HgZn4S4Se (100) surface (#44), thickness t = 7.8 Å by MS0 → conduction band minimum below the vacuum level 3.99 eV
Mg2YPd5 (I4/mmm), In substituting for Mg, 1 in 8 by hybrid DFT (HSE06) → ΔE_sub 0.10 eV
ZrMo2VS8 (#25), As_{S} center (next to 2 Mo and 1 V), substitution level 1/16 by r²SCAN+D3(BJ) → ΔE_sub 1.88 eV
MnCo2Al3 (#123) by DFT (r2SCAN) (remark: doubtful) → magnetization M 0.29 μ_B/atom
LuCo2Ge2 (100) surface (#139), thickness t = 3.9 Å by DFT-PBEsol → WF 4.43 eV
PdAgS4 (010) surface (#13), thickness t = 7.7 Å by vdW-DF-cx (remark: doubtful: it includes the strain energy of another functional's geometry) → surface energy γ 0.46 J/m2
Be3Cd2Zn2Se7 (#8), Te_{Se} center (site 2 of 7), substitution level 1/21 by r²SCAN+SOC (remark: doubtful: it includes the strain energy of another functional's geometry) → ΔE_sub 0.60 eV
CoPSe (P213), (001) surface, 13.8 Å film by hybrid DFT (HSE06) → calculated minimum direct band gap 1.195 eV